At the Boltzmann equation in r2SCAN+rVV10 level, As3Cd2PSn2 in C2, No. 5 shows a relative coherence contribution to the lattice thermal conductivity at 300 K (BTE, r2SCAN) of 0.79 %, a ratio of the largest to the smallest principal lattice thermal conductivity at 300 K in r2SCAN with van der Waals interactions of 1.1, a lattice thermal conductivity along the least conductive direction at 300 K (dispersion-corrected r2SCAN) of 7.91 W/(m K), a mode-averaged phonon linewidth normalized by frequency at 300 K in r2SCAN with van der Waals corrections of 1.3 % and an average lattice thermal conductivity at 300 K from the Boltzmann transport equation with r2SCAN of 8.31 W/(m K).
According to r²SCAN, CMoNTa in P3m1, No. 156 has a heat of formation of -0.71 eV atom⁻¹.
According to r²SCAN, Cs8HgIn10 intermetallic in P4/nnc, No. 126 has a shear elastic modulus of 7 GPa and an elastic modulus (E) of 16 GPa.
According to r2SCAN+rVV10, mercury gold telluride (Hg3Au2Te4) in I-42m, No. 121 has a total magnetic moment per atom of 0.00 μB/atom.
At the DD-r2SCANH with spin-orbit coupling level, As2S3 in C2/c, No. 15 shows an excess of the smallest direct bandgap over the fundamental bandgap at the DD-r2SCANH level of 0.19 eV.
At the r²SCAN level, the (01-18) surface of VMo2C2 in R-3m shows an E_vac − EF of 4.15 eV.
At the r²SCAN level, Zr7Cu10 in Cmce shows a D_calc of 7.72 g/cc, an E_compound − E_competing phases of -20 meV per atom, an E_coh of 4.82 eV atom⁻¹ and a N(EF) of 0.64 per eV per atom.
According to PBE0, Br3F13Sr2 in P-1, No. 2 has a volume per atom of 19.8 A^3/atom.
According to r²SCAN, Na2TaWO6 in R32 has a volume per atom of 11.7 A^3/atom.
At the r2SCAN+U level, AsBaMn2O8V in R3, No. 146 shows a calculated energy gap of 2.79 eV.
At the r²SCAN level, Tl2TiTa2WO11 in C2/c shows a shear elastic modulus of 78 GPa and an elastic modulus (E) of 207 GPa.
According to r2SCAN, with independent particles, Co5GaB2 in I4/mcm has an imaginary refractive index k of the film at 193 nm of 1.75, a film n at 193 nm of 2.08 and a thickness for OD 3 at 193 nm of 60 nm.